With r²SCAN+rVV10, we obtain for CH3NH3SnI3 in Pm an energy of formation of -0.39 eV/atom.